Computed values

Formula, Case, Theory, Remark, Result
unsupported (1̄11) nanosheet comprising 5 cationic layers of m-Hf₀.₅Zr₀.₅O₂ (P21/c), "Hf and Zr on alternating planes, each surface covered with 1 HF per 44 Å² cell", r2SCAN+rVV10, not checked against measurements, "surface energy σ (mean of both faces, relative to the crystal and free HF at 0 K) 0.64 J m-2; energy with respect to the bulk monoclinic (P21/c) phase and isolated HF at 0 K 174.8 meV per cation; binding energy per adsorbed HF relative to the pristine film (negative for favorable binding) -2.173 eV"
unsupported (1̄11) nanosheet comprising 5 cationic layers of m-HfO₂ (P21/c), NH₃ coverage of 3 per 44 Å² on each side, r2SCAN+rVV10, not checked against measurements, "surface energy σ (mean of both faces, relative to the crystal and free NH3 at 0 K) 0.29 J m-2; energy with respect to the bulk monoclinic (P21/c) phase and isolated NH₃ at 0 K 78.9 meV per cation; binding energy per adsorbed NH₃ relative to the pristine film (negative for favorable binding) -1.101 eV"
cubic-derived (Fm-3m) ZrO₂ (111) film with 3 layers of metal ions and vacuum on both sides, "unpassivated, symmetry enforced", r2SCAN on r2SCAN+rVV10 geometries, not checked against measurements; keeps its phase only while its symmetry is held, surface energy σ (mean of both faces) 1.04 J m-2; energy difference E − Em (m: bulk monoclinic P21/c phase) 652.4 meV per cation; absolute electrostatic potential energy difference between the vacuum regions on either side of the slab 0.00 eV